First-principles data

compound	case	theory	remark	s-projected atomic spin population (PAW sphere) [electrons]	α minus β p-electron population in the atom's PAW sphere [electrons]
amorphous InGaZnO4 (cooled at 3 K/ps)	O atom (neighbours Ga at 1.95 Å (which has 4 O), Zn at 1.98 Å (4 O), Ga at 2.06 Å (5 O), Zn at 2.11 Å (4 O); H at 2.26 Å; 2.26 Å from the defect) at interstitial H (charge 0; as H on metal; nearest metals Zn at 1.8 Å, Ga at 2.1 Å, Ga at 2.4 Å, Ga at 2.6 Å and Ga at 3.3 Å)	r2SCAN	a learned potential made the glass; the structure isn't a minimum in HSE06; this form is never the stable one in HSE06	0.006	0.128